Formula & System & Functional & Energy of cleavage [J m-2] \\
\hline
4Ha-TaSe₂ & 2D form, 3 layers & r²SCAN+rVV10 & 0.39 \\